DFT results

r2SCAN run on AgPt2Mg4 in No. 139 finished: mean atomic volume = 16.9 Å3/atom